| compound | system | theory | remark | transition level above valence band of β-Ga2O3 (+2/0) [eV] | transition level below conduction band of β-Ga2O3 (+2/0) [eV] | transition level above valence band of amorphous Al2O3 (+2/0) [eV] | transition level below conduction band of amorphous Al2O3 (+2/0) [eV] |
|---|---|---|---|---|---|---|---|
| O vacancy defect near the interface of an amorphous Al₂O₃ film with a β-Ga₂O₃(2̄01) substrate | distance to interface 2 = 2.6 Å, in a-Al₂O₃, Al coordination number 3 | hybrid DFT (HSE06) | one site in one model; includes a wider rearrangement of the stack; not converged with the cell's size; a lower structure may be missing; this method missed its lab check | 3.92 | 0.27 | 3.21 | 2.23 |